Computed values

gas-phase dissociative electron attachment e⁻ + BaMe2 → BaMe + CH3⁻
functional: ωB97M-V//ωB97X-D3(BJ)
remark: not checked against measurements
thermodynamic threshold (T = 0 K): 2.10 eV

In-Ga-Zn oxide (amorphous, 4:1:1 metal atomic ratio), In atom (bonded to 5 O; to 6 O without the defect; 3.97 Å from the defect) (the lower in shift of 2 such) at an O vacancy (charge +2; the missing O was bonded to 2 In and 2 Ga; nearest metals Ga at 2.2 Å, In at 2.3 Å, In at 2.5 Å, Ga at 2.8 Å and Zn at 3.3 Å)
functional: DFT-r2SCAN
remark: not checked against measurements; a learned potential made the glass; includes a lasting rearrangement of the glass; without the cell's charged background, about 0.2 eV higher per unit of positive charge; with the core hole its sign may differ
initial-state In 1s core-level shift (CLS) from the mean In binding energy in the defect-free film: -0.01 eV
initial-state contribution to the In 1s binding energy shift, referenced to the same atom with no defect present: 0.32 eV

BuOH adsorbed on hydroxylated monoclinic HfO2(-111), with 2.3 terminal OH and 2.3 bridging OH per nm², not dissociated, surface concentration 0.76E14 cm-2
functional: r²SCAN+rVV10
minimum O-Hf distance between adsorbate O and surface Hf: 2.26 Å
shortest hydrogen bond (O-H···O), adsorbate H to acceptor: 1.65 Å
largest O-H bond length change upon adsorption: 0.044 Å

Si₂N₂O [Cmc2₁, no. 36], (V_O + C_N) complex, charge +2, spin 1/2, about C1 symmetry, nucleus: O with 2 Si at 1.62 Å, 2.81 Å from the atom with the most spin
functional: DFT-HSE06
isotropic ¹⁷O HFCC: -5.41 MHz
electron–nuclear dipolar coupling constant T for ¹⁷O (A∥ = A_iso + 2T): -3.48 MHz
nuclear quadrupole coupling constant of ¹⁷O: -5.16 MHz
asymmetry parameter of the electric-field-gradient (EFG) tensor: 0.14
atomic spin population (Voronoi partitioning): 0.020 electrons
local s-channel spin population (PAW-sphere projection): 0.001 electrons

the reaction MoCl* → Mo* + Cl* on Mo(321) precovered with 7.2 Cl per nm², 1.11 nm² cell
functional: rev-vdW-DF2
remark: the barrier may be far too high, as the path may not begin at the reactant's lowest pose; the saddle has no imaginary mode on a rigid slab; the layer rearranges into a higher form than its reference, and a lower one may exist
transition-state Mo–Cl bond length for the bond being broken: 3.84 Å
total net Bader charge of the adsorbed species in the TS geometry: -0.56 e
zero-point energy correction to the forward activation energy: -0.01 eV

Co [Fm-3m], Ni on Co's site
functional: DFT-PBEsol
on-site magnetic moment of the solute: 0.7 μB
ΔM_tot (defective minus pristine cell): -1.0 μB

TiSi(111) [Pnma, no. 62], outer planes as cut: Si/Ti/Si/Si at depths of 0.0/0.1/0.8/1.1 Å, axes: 6.5 × 3.6 × 5.0 Å
functional: RPBE//rev-vdW-DF2
remark: not checked against measurements
surface energy per unit area (at mid-range chemical potentials): 2.01 J/m2

anatase TiO₂(101), initially without adsorbates, modified by swapping 7.8 O per square nanometre for 2 Cl apiece, surface area of 1.16 nm² per cell
functional: HSE06//r²SCAN+rVV10
remark: a rebuilt layer, which a real surface needn't reach
VBM position of the slab on the absolute vacuum scale: -8.86 eV
LUMO level of the slab relative to vacuum: -5.95 eV

the reaction Al(N(CH3)2)2* + Ti(CH3)Cl3* → Al(N(CH3)2)2Cl* + Ti(CH3)Cl2* on Al-terminated γ-TiAl(110)
functional: rev-vdW-DF2
remark: this method puts whole depositions too far uphill
reaction energy E_rxn, non-interacting separate adsorbates: 0.15 eV

In-Ga-Zn oxide (amorphous, 2:1:1 metal atomic ratio), O atom (of a hydroxyl; neighbours Zn at 1.96 Å (which has 4 O), In at 2.22 Å (6 O); H at 0.968 Å; 0.97 Å from the defect) at interstitial H (charge -1; as a hydroxyl; nearest metals Zn at 2.4 Å, Ga at 2.9 Å, In at 2.9 Å, In at 2.9 Å and In at 3.0 Å)
functional: HSE06 on r²SCAN geometries
remark: such values missed their lab check; a learned potential made the glass; it may ionize in a larger cell; metals trap two of the electrons, and in HSE06 such forms are almost never as stable as charge +1
¹⁷O quadrupole coupling constant (C_Q): -6.49 MHz
EFG tensor asymmetry: 0.40

Nb₃Be₂ [P4/mbm, no. 127]
functional: r²SCAN+SOC
remark: not checked against measurements
e-ph coupling constant: 0.734
λ_tr along the a axis: 0.734
transport electron-phonon coupling constant λ_tr along c: 0.758
Allen-Dynes logarithmic average phonon frequency: 19.2 meV

gas-phase reaction AlBr3(PMe3) → AlBr3 + PMe3
functional: a collision-limit estimate on ωB97M(2)//PBE0-D3(BJ)
remark: not checked against measurements
log10 k_∞ (s⁻¹), upper bound, 200 °C: 1.9
log10 k_∞ (s⁻¹), upper bound, 300 °C: 4.9
log10 k_∞ (s⁻¹), upper bound, 400 °C: 6.9

free-standing (111) slab of monoclinic (P21/c) ZrO₂ with 5 cation layers, H₂O coverage of 1 per 49 Å² on each side
functional: r²SCAN+rVV10
remark: not checked against measurements
avg. M–OH bond length (surface OH, bound to 1 cation): 2.06 Å
average q_Bader of surface OH bound to 1 cation: -0.66 e
average bond length d_avg between surface OH and its 2 coordinating cations: 2.13 Å
average Bader charge per surface OH group with 2 cation neighbors: -0.68 e

Pd single atom + V_S(top) in free-standing GaS monolayer, deposited from above, final relaxed position
functional: r²SCAN+rVV10
Bader partial charge of palladium: -0.43 e
m_Hirshfeld(Pd): 0.00 μB
total magnetic moment: 0 μB
nearest-neighbour Pd–Ga distance: 2.41 Å

P21/c polymorph of HfO₂ with an overall cation-site Al occupancy of 12.5%, a compensating O-site vacancy fraction of 3.12% and the dopants ordered to fill contiguous cation planes one at a time, perpendicular to the polar polymorph's c axis, no applied stress or strain, modeled with a Hf₂₈Al₄O₆₂ cell
functional: DFT-HSE06
remark: not checked against measurements
calculated bandgap energy (counting any defect levels): 5.94 eV

pristine Ir(111), O atom (in MoO2; bonded to Mo, and to Ir of the surface) of the adsorbed product of the step MoO2Cl* → MoO2* + Cl* (earlier: MoO2Cl2 dissociates at its bond to Cl), θ = 0.98 nm⁻²
functional: PBEsol ΔSCF on r²SCAN+rVV10 geometries
remark: not checked against measurements; the product may have lower forms
O 1s BE shift (after adding the work function of the surface without adsorbates, reference: O attached to Mo in MoO₂Cl₂ vapor): -3.05 eV